Computed values

crystal; symmetry; functional; E_f [eV atom⁻¹]
trigonal MoSSe; P3m1, trigonal; PBE+D3(BJ); -0.84